First-principles data

Al12SbP3As8 (Cm, no. 8) was studied in DFT-r2SCAN (remark: doubtful: it includes the strain energy of another functional's geometry), where its enthalpy of mixing ΔH_mix from the Imm2 end members Al3PAs2 and Al3SbAs2 equals 7.043 meV per atom.
Within DFT-r2SCAN, Al6SbPAs4 (Cm, no. 8) (remark: doubtful: it includes the strain energy of another functional's geometry) is found to have an enthalpy of mixing ΔH_mix from the Imm2 end members Al3PAs2 and Al3SbAs2 of 10.58 meV per atom.